ScZnAl [P-6m2]
functional: DFT-r2SCAN
imaginary part of the interband dielectric function at 3 eV: 11
imaginary part of the interband dielectric function at 5 eV: 12

orthorhombic Hf₃GeC [Cmcm, No. 63]
functional: DFT-r2SCAN
imaginary part of the interband dielectric function at 0.5 eV: 38
imaginary part of the interband dielectric function at 0.75 eV: 22
imaginary part of the interband dielectric function at 1 eV: 14
imaginary part of the interband dielectric function at 1.25 eV: 16
imaginary part of the interband dielectric function at 1.5 eV: 17
imaginary part of the interband dielectric function at 2 eV: 13

monoclinic Ba₅Ge₄ [C2/m, No. 12]
functional: DFT-r2SCAN
imaginary part of the interband dielectric function at 0.5 eV: 17
imaginary part of the interband dielectric function at 0.75 eV: 10
imaginary part of the interband dielectric function at 1 eV: 11
imaginary part of the interband dielectric function at 1.25 eV: 13
imaginary part of the interband dielectric function at 1.5 eV: 15
imaginary part of the interband dielectric function at 2 eV: 14

ZrNi2Al5 [I4/mmm]
functional: DFT-r2SCAN
imaginary part of the interband dielectric function at 3 eV: 18
imaginary part of the interband dielectric function at 5 eV: 12

Hf2CoZn [P4/mmm]
functional: DFT-r2SCAN
imaginary part of the interband dielectric function at 3 eV: 17
imaginary part of the interband dielectric function at 5 eV: 9.3

ScFe4B [P6/mmm]
functional: DFT-r2SCAN
imaginary part of the interband dielectric function at 0.5 eV: 56
imaginary part of the interband dielectric function at 0.75 eV: 44
imaginary part of the interband dielectric function at 1 eV: 42
imaginary part of the interband dielectric function at 1.25 eV: 37
imaginary part of the interband dielectric function at 1.5 eV: 29
imaginary part of the interband dielectric function at 2 eV: 24

rhombohedral EuCu₄As₂ [R3̄m, No. 166]
functional: DFT-r2SCAN
imaginary part of the interband dielectric function at 0.5 eV: 23
imaginary part of the interband dielectric function at 0.75 eV: 20
imaginary part of the interband dielectric function at 1 eV: 11
imaginary part of the interband dielectric function at 1.25 eV: 8.3
imaginary part of the interband dielectric function at 1.5 eV: 10
imaginary part of the interband dielectric function at 2 eV: 17

orthorhombic SrCaZnSi₃ [Fmmm, No. 69]
functional: DFT-r2SCAN
imaginary part of the interband dielectric function at 3 eV: 15
imaginary part of the interband dielectric function at 5 eV: 8.3

tetragonal ScIrGe [P4/nmm, No. 129]
functional: DFT-r2SCAN
imaginary part of the interband dielectric function at 0.5 eV: 26
imaginary part of the interband dielectric function at 0.75 eV: 34
imaginary part of the interband dielectric function at 1 eV: 30
imaginary part of the interband dielectric function at 1.25 eV: 22
imaginary part of the interband dielectric function at 1.5 eV: 15
imaginary part of the interband dielectric function at 2 eV: 10

hexagonal Y₃Mg₂Pt₃ [P6₃/mcm, No. 193]
functional: DFT-r2SCAN
imaginary part of the interband dielectric function at 0.5 eV: 74
imaginary part of the interband dielectric function at 0.75 eV: 53
imaginary part of the interband dielectric function at 1 eV: 44
imaginary part of the interband dielectric function at 1.25 eV: 36
imaginary part of the interband dielectric function at 1.5 eV: 26
imaginary part of the interband dielectric function at 2 eV: 15

tetragonal Au₂In₃Al [P4̄m2, No. 115]
functional: DFT-r2SCAN
imaginary part of the interband dielectric function at 3 eV: 11
imaginary part of the interband dielectric function at 5 eV: 3.7

tetragonal Nb₄GaGe [P4/mcc, No. 124]
functional: DFT-r2SCAN
imaginary part of the interband dielectric function at 3 eV: 16
imaginary part of the interband dielectric function at 5 eV: 11

Y2RhGa8 [P4/mmm]
functional: DFT-r2SCAN
imaginary part of the interband dielectric function at 0.5 eV: 51
imaginary part of the interband dielectric function at 0.75 eV: 41
imaginary part of the interband dielectric function at 1 eV: 37
imaginary part of the interband dielectric function at 1.25 eV: 39
imaginary part of the interband dielectric function at 1.5 eV: 36
imaginary part of the interband dielectric function at 2 eV: 25

orthorhombic YSnBi [Cmcm, No. 63]
functional: r2SCAN+rVV10
imaginary part of the interband dielectric function at 0.5 eV: 67
imaginary part of the interband dielectric function at 0.75 eV: 36
imaginary part of the interband dielectric function at 1 eV: 26
imaginary part of the interband dielectric function at 1.25 eV: 22
imaginary part of the interband dielectric function at 1.5 eV: 17
imaginary part of the interband dielectric function at 2 eV: 17

Pd2AuSi4 [R-3m]
functional: DFT-r2SCAN
imaginary part of the interband dielectric function at 3 eV: 15
imaginary part of the interband dielectric function at 5 eV: 6.7

trigonal Ti₃NbAu₂C₂ [P3m1, No. 156]
functional: DFT-r2SCAN
imaginary part of the interband dielectric function at 0.5 eV: 62
imaginary part of the interband dielectric function at 0.75 eV: 69
imaginary part of the interband dielectric function at 1 eV: 56
imaginary part of the interband dielectric function at 1.25 eV: 32
imaginary part of the interband dielectric function at 1.5 eV: 25
imaginary part of the interband dielectric function at 2 eV: 15